DFT (PBEsol) run on BaS6 [C2/c] finished: mass density = 3.060 g/cm^3, mean NN distance = 2.198 angstrom, lattice constant a = 9.953 angstrom, cell length b = 8.180 angstrom, c = 9.115 angstrom, β (conventional cell) = 105.3 °
r2SCAN meta-GGA run on MnS2 [Fd-3m, #227] finished: mass density = 3.550 g/cm^3, mean NN distance = 2.345 angstrom, lattice constant a = 9.622 angstrom, Mn-site bond length averaged over the 6 nearest neighbours = 2.345 angstrom [experiment: MnS2 (Pa-3): density 3.463 g/cm³ (specific gravity relative to water)]
DFT (PBEsol) run on RbTe3 [C2/m] finished: mass density = 4.387 g/cm^3, mean NN distance = 3.043 angstrom, lattice constant a = 17.86 angstrom, cell length b = 5.784 angstrom, c = 6.970 angstrom, β (conventional cell) = 100.0 °
r2SCAN meta-GGA run on Pb2NbSnO6 [P4/mmm, #123] finished: mass density = 8.797 g/cm^3, mean NN distance = 2.192 angstrom, lattice constant a = 4.085 angstrom, Nb-site bond length averaged over the 6 nearest neighbours = 2.026 angstrom
r2SCAN meta-GGA run on Sr2ScCuO6 [Fm-3m] finished: mass density = 5.225 g/cm^3, mean NN distance = 2.071 angstrom, lattice constant a = 7.845 angstrom, Cu-site bond length averaged over the 6 nearest neighbours = 1.874 angstrom
DFT (PBEsol) run on Ba2SrHf3O9 [Cmmm, #65] finished: mass density = 8.189 g/cm^3, mean NN distance = 2.230 angstrom, lattice constant a = 5.842 angstrom, cell length b = 17.51 angstrom, c = 4.129 angstrom, Hf-site bond length averaged over the 6 nearest neighbours = 2.065 angstrom
r2SCAN meta-GGA run on Ta2C3 [Cmcm, #63] finished: mass density = 12.97 g/cm^3, mean NN distance = 1.873 angstrom, lattice constant a = 2.902 angstrom, cell length b = 17.79 angstrom, c = 3.946 angstrom, d_avg (C site to first-shell neighbours) = 2.004 angstrom
r2SCAN+D3(BJ) run on In3Se2S [P3m1, #156] finished: mass density = 5.198 g/cm^3, mean NN distance = 2.604 angstrom, lattice constant a = 3.973 angstrom, c = 24.98 angstrom, In-site bond length averaged over the 4 nearest neighbours = 2.650 angstrom